{"formula": "initially bare Cu2O(111), after replacing 2.4 O per nm² by 2 Cl each", "case": "1.24 nm² cell", "xc": "r²SCAN+rVV10", "remark": "a rebuilt layer, which a real surface needn't reach; from a provisional projection", "mean ICOHP per Cl-Cu bond, added Cl with 2 Cu neighbors [eV]": -2.29, "average covalent bond order ICOBI between Cl and Cu for newly added Cl bonded to 2 Cu": 0.33}